Computed values

Crystal & Symmetry & System & Method & Remark & Result \\
\hline
LaPd2Au4 & I4/mmm & - & r2SCAN-L & - & density of states N(E) averaged over approximately E_F ± 0.2 eV 0.385 states/eV per atom \\
Sr-Cu-Zn-In compound SrCuZn2In & Imm2, #44 & constrained to the SrAgZn2In lattice & DFT-HSE06 & - & density of states N(E) averaged over approximately E_F ± 0.2 eV 0.489 states/eV per atom \\
MgHg2O3 & P-3m1 & - & DFT-PBEsol & - & density of states N(E) averaged over approximately E_F ± 0.2 eV 0.228 states/eV per atom \\
GaIn2BSb2As2 & Pmm2, #25 & constrained to the In2GaBSb2P2 lattice & DFT-PBEsol & - & density of states N(E) averaged over approximately E_F ± 0.2 eV 0.121 states/eV per atom \\
titanium nickel hydride (Ti2NiH2) & I4/mmm, #139 & - & HISS & doubtful: it relaxed to a cell whose proportions differ from the given one's by over 8% & density of states N(E) averaged over approximately E_F ± 0.2 eV 0.384 states/eV per atom \\
SnPtTe3S & P3m1, #156 & - & SCAN+rVV10 & - & density of states N(E) averaged over approximately E_F ± 0.2 eV 0.428 states/eV per atom \\
Heusler SnPd2Sc & Fm-3m, #225 & uniaxial strain ε = +3% along [001] & DFT-PBEsol & - & density of states N(E) averaged over approximately E_F ± 0.2 eV 0.486 states/eV per atom; average Fermi velocity 4.767 10⁵ m/s; intraband plasma frequency ω_p (isotropic average) 4.309 eV; unscreened plasma energy in the basal plane 4.182 eV; bare c-axis plasma frequency ω_p,c 4.552 eV; orientationally averaged ρλ figure of merit 14.30 10⁻¹⁶ Ω m² \\
NiTe & R-3m & - & DFT-HSE06 & - & density of states N(E) averaged over approximately E_F ± 0.2 eV 0.529 states/eV per atom; average Fermi velocity 6.460 10⁵ m/s \\
Sr-Mg-Pd compound SrMgPd2 & R-3m, #166 & - & HISS & - & density of states N(E) averaged over approximately E_F ± 0.2 eV 0.306 states/eV per atom; average Fermi velocity 8.128 10⁵ m/s \\
CsCl-type AlPd & - & (001) in-plane biaxial strain of +2.4% & SG4 & - & density of states N(E) averaged over approximately E_F ± 0.2 eV 0.328 states/eV per atom; average Fermi velocity 10.09 10⁵ m/s \\
Rh-Ag-Cu compound Rh2AgCu3 & P4/mmm, #123 & constrained to the Rh2AgZn3 lattice & AM05 & - & density of states N(E) averaged over approximately E_F ± 0.2 eV 1.096 states/eV per atom; spin polarisation near the Fermi level -14.65 %; highest spin moment of any atom 0.550 μ_B \\
Ag2SrGeSi & I4mm, #107 & - & rev-vdW-DF2 & - & density of states N(E) averaged over approximately E_F ± 0.2 eV 0.301 states/eV per atom \\
Pt-Ni compound PtNi4 & I4/m, #87 & -4.5% strain along the [110] axis, no transverse cell relaxation & DFT-HSE06 & - & density of states N(E) averaged over approximately E_F ± 0.2 eV 0.357 states/eV per atom; spin polarisation near the Fermi level -40.51 %; highest spin moment of any atom 0.994 μ_B; E(ε) − E(0) 25.75 meV per atom; axial stress under uniaxial loading (tensile positive) -15.88 GPa \\
Hf-Rh-In compound Hf4RhIn & P4/mmm, #123 & (001) in-plane biaxial strain of -1.2% & DFT-r2SCAN & - & density of states N(E) averaged over approximately E_F ± 0.2 eV 0.598 states/eV per atom; E(ε) − E(0) 2.134 meV per atom; mean in-plane normal stress in the tension-positive convention -1.396 GPa \\
palladium tin telluride (PdSnTe) & F-43m, #216 & - & DFT-r2SCAN & - & density of states N(E) averaged over approximately E_F ± 0.2 eV 0.196 states/eV per atom; average Fermi velocity 3.993 10⁵ m/s \\
AlTaPt2 & Pmm2 & - & optB88-vdW & - & density of states N(E) averaged over approximately E_F ± 0.2 eV 0.441 states/eV per atom; average Fermi velocity 4.699 10⁵ m/s \\
zirconium palladium silicide (Zr2PdSi2) & Immm, #71 & - & DFT (LDA) & - & density of states N(E) averaged over approximately E_F ± 0.2 eV 0.626 states/eV per atom \\
aluminum indium selenide (AlIn3Se4) & Pm-3m, #221 & - & DFT-HSE06 & - & density of states N(E) averaged over approximately E_F ± 0.2 eV 0.394 states/eV per atom \\
Ba2CuO2F2 & I4/mmm & +3.6% shear strain between [110] and [001] & WC & - & density of states N(E) averaged over approximately E_F ± 0.2 eV 0.109 states/eV per atom; E(ε) − E(0) 1.678 meV per atom; shear stress 0.957 GPa \\
SrInGa & P3m1 & - & DFT-r2SCAN & doubtful: it relaxed to a cell whose proportions differ from the given one's by over 8% & density of states N(E) averaged over approximately E_F ± 0.2 eV 0.463 states/eV per atom; average Fermi velocity 5.531 10⁵ m/s \\
Ni2S & Cmcm & on the lattice of Ni2Se & rVV10 & - & density of states N(E) averaged over approximately E_F ± 0.2 eV 1.086 states/eV per atom \\
alpha-Sn & - & - & r2SCAN+SOC & - & density of states N(E) averaged over approximately E_F ± 0.2 eV 0.040 states/eV per atom \\
SrCoZn6 & P4/mmm & - & DFT-HSE06 & - & density of states N(E) averaged over approximately E_F ± 0.2 eV 0.419 states/eV per atom; spin polarisation near the Fermi level -0.22 %; highest spin moment of any atom 1.991 μ_B \\
lanthanum copper telluride (LaCuTe) & P4/nmm, #129 & - & DFT-HSE06 & - & density of states N(E) averaged over approximately E_F ± 0.2 eV 0.142 states/eV per atom \\